DFT results

DFT-LDA gives MoSeTe (space group P6̄m2, No. 187) (+3.6% biaxial strain in (0001), no Poisson relaxation) an elastic strain energy of 32.24 meV atom⁻¹ and a mean in-plane stress σ∥ (positive = tensile) of 6.477 GPa.
DFT-LDA gives Ge₂CO₂ (space group I4̄m2, No. 119) (-2.4% (001) biaxial strain) an elastic strain energy of 13.34 meV atom⁻¹ and a mean in-plane stress σ∥ (positive = tensile) of -7.974 GPa.
revPBE gives Ta₅Nb (space group P2/m, No. 10) ([001] axis strained uniaxially by +1.2%) (remark: doubtful: it includes the strain energy of another functional's geometry) an elastic strain energy of -2.453 meV atom⁻¹.
Stillinger-Weber (force field) predicts that Hg2Zn2S3Se (space group P3m1) (-1.2% biaxial strain in the (11-20) plane) has an elastic strain energy of 2.506 meV atom⁻¹ and a mean in-plane stress σ∥ (positive = tensile) of -1.471 GPa.
EAM (force field) predicts that hcp magnesium metal (space group P6₃/mmc, No. 194) (+2.25% [112̄0] uniaxial strain, lateral dimensions fixed) has an elastic strain energy of 2.541 meV atom⁻¹ and an applied uniaxial stress (σ > 0 for tension) of 1.583 GPa.
PET-OMat-S (machine-learned potential) predicts that Ru₂RhCo (space group Pmm2, No. 25) (+2% (001) biaxial strain) has an elastic strain energy of 14.92 meV atom⁻¹ and a mean in-plane stress σ∥ (positive = tensile) of 8.702 GPa.
DFT (PBEsol) gives CdInAlO₄ (space group R3m, No. 160) (+1.5% biaxial strain in (0001), no Poisson relaxation) an elastic strain energy of 5.108 meV atom⁻¹ and a mean in-plane stress σ∥ (positive = tensile) of 4.667 GPa.
PET-OMat-S (machine-learned potential) predicts that GaAl₆Sb₇ (space group I4̄m2, No. 119) (+1% (001) biaxial strain) has an elastic strain energy of 1.421 meV atom⁻¹ and a mean in-plane stress σ∥ (positive = tensile) of 0.745 GPa.
MS2 predicts that a sheet of InBiPBr (+4% in-plane biaxial strain) has an elastic strain energy of 18.06 meV atom⁻¹ and a mean in-plane stress (σxx + σyy)/2 (negative in compression) of 2.041 N/m.
r2SCAN+D3(BJ) gives zinc-blende GaN (space group F-43m) (+1.5% uniaxial strain along [111]) an elastic strain energy of 2.974 meV atom⁻¹ and an applied uniaxial stress (σ > 0 for tension) of 5.679 GPa.
DFT (PBEsol) gives Si2CGe (space group I-42d) (+1% biaxial strain in the (001) plane) an elastic strain energy of 2.075 meV atom⁻¹ and a mean in-plane stress σ∥ (positive = tensile) of 2.250 GPa.
CHGNet 0.3.0 (machine-learned potential) gives cadmium diarsenide (space group I4₁22, No. 98) (+3% biaxial strain in (001), no Poisson relaxation) an elastic strain energy of 7.345 meV atom⁻¹ and a mean in-plane stress σ∥ (positive = tensile) of 1.428 GPa.
GFN1-xTB (tight binding) gives In₂Al₃NP₄ (space group Cm, No. 8) (+2% biaxial strain in (010), no Poisson relaxation) an elastic strain energy of 7.904 meV atom⁻¹ and a mean in-plane stress σ∥ (positive = tensile) of 2.880 GPa.
PET-OMat-S (machine-learned potential) gives TiWSi₄ (space group Amm2, No. 38) (-3.6% (001) biaxial strain) an elastic strain energy of 32.71 meV atom⁻¹ and a mean in-plane stress σ∥ (positive = tensile) of -10.21 GPa.
r2SCAN+rVV10 predicts that carborundum (space group P6̄m2, No. 187) (+3.6% biaxial strain in (0001), no Poisson relaxation) has an elastic strain energy of 73.62 meV atom⁻¹ and a mean in-plane stress σ∥ (positive = tensile) of 21.49 GPa.
PET-OMAD-S+D3(BJ) (machine-learned potential) predicts that InGaP2 (space group Pmn21) (+1.5% shear strain between [001] and [100]) has an elastic strain energy of 0.490 meV atom⁻¹ and a τ of 0.462 GPa.
SevenNet-l3i5 (machine-learned potential) predicts that Zn₇S₂Se₅ (space group R3m, No. 160) ([0001] axis strained uniaxially by +1.5%) has an elastic strain energy of 1.374 meV atom⁻¹ and an applied uniaxial stress (σ > 0 for tension) of 1.310 GPa.
Stillinger-Weber (force field) predicts that a sheet of molybdenum(IV) selenide (uniaxial Δa/a0 = -0.5%, with a the shortest lattice vector) has an elastic strain energy of 0.253 meV atom⁻¹ and an in-plane uniaxial stress (+ tensile, − compressive) of -0.515 N/m.
MACE-MPA-0 (machine-learned potential) predicts that Al₃In (space group Pm3̄m, No. 221) (+0.75% (111) biaxial strain) has an elastic strain energy of 0.382 meV atom⁻¹ and a mean in-plane stress σ∥ (positive = tensile) of 0.416 GPa.
DFT (PBEsol) gives SiCO₄ (space group P2₁, No. 4) (+2.4% biaxial strain in (001), no Poisson relaxation) an elastic strain energy of 4.410 meV atom⁻¹ and a mean in-plane stress σ∥ (positive = tensile) of 3.412 GPa.
DFT-LDA predicts that CdSiN₂ (space group R3m, No. 160) (+1% biaxial strain in (0001), no Poisson relaxation) has an elastic strain energy of 1.694 meV atom⁻¹ and a mean in-plane stress σ∥ (positive = tensile) of 3.304 GPa.
DFT (PBE) gives Cu₂InGaO₄ (space group P3̄m1, No. 164) (+2% (101̄0) biaxial strain) an elastic strain energy of 8.187 meV atom⁻¹ and a mean in-plane stress σ∥ (positive = tensile) of 5.143 GPa.
PET-OMat-S (machine-learned potential) predicts that zircon-type lutetium vanadate ([001] axis strained uniaxially by +3%) has an elastic strain energy of 7.996 meV atom⁻¹ and an applied uniaxial stress (σ > 0 for tension) of 6.327 GPa.
rigid-ion Morse (force field) predicts that Mg2ZnO3 (space group P-3m1) (+2% biaxial strain in the (0001) plane) has an elastic strain energy of 8.006 meV atom⁻¹ and a mean in-plane stress σ∥ (positive = tensile) of 6.625 GPa.
DFT (PBEsol) predicts that Zn2SeTe (space group R3m) (+1% biaxial strain in the (0001) plane) has an elastic strain energy of 1.537 meV atom⁻¹ and a mean in-plane stress σ∥ (positive = tensile) of 1.093 GPa.
DFT (PBE) predicts that Pb₄Zn₂SeTe₅ (space group Pm, No. 6) ([100] axis strained uniaxially by +1%) has an elastic strain energy of 0.077 meV atom⁻¹ and an applied uniaxial stress (σ > 0 for tension) of 0.109 GPa.
PET-OMAD-S+D3(BJ) (machine-learned potential) predicts that Sr₂TiHfO₆ (space group Amm2, No. 38) (+1% (001) biaxial strain) has an elastic strain energy of 2.481 meV atom⁻¹ and a mean in-plane stress σ∥ (positive = tensile) of 3.111 GPa.
DFT (PBE) gives molybdenum hemicarbide (space group Pbcn, No. 60) (+1% (001) biaxial strain) (remark: doubtful: it includes the strain energy of another functional's geometry) an elastic strain energy of -7.777 meV atom⁻¹.
PET-MAD-S 1.6 (machine-learned potential) gives AlGa3N4 (space group Cm) (+3% shear strain between [001] and [010]) an elastic strain energy of 3.643 meV atom⁻¹ and a τ of 3.502 GPa.
SevenNet-0 (machine-learned potential) gives Fe₁₄CoNi (space group Cmmm, No. 65) (+2% (001) biaxial strain) an elastic strain energy of 8.445 meV atom⁻¹ and a mean in-plane stress σ∥ (positive = tensile) of 5.646 GPa.
PET-MAD-S 1.6 (machine-learned potential) predicts that a sheet of MoReS₂Se₂ (uniaxial strain of +3% in the sheet plane, transverse to the shortest primitive vector) has an elastic strain energy of 4.890 meV atom⁻¹ and an in-plane uniaxial stress (+ tensile, − compressive) of 1.809 N/m.
MACE-MPA-0 (machine-learned potential) predicts that yttrium monoaluminate (space group R3̄c, No. 167) (+1% biaxial strain in (0001), no Poisson relaxation) has an elastic strain energy of 3.284 meV atom⁻¹ and a mean in-plane stress σ∥ (positive = tensile) of 4.973 GPa.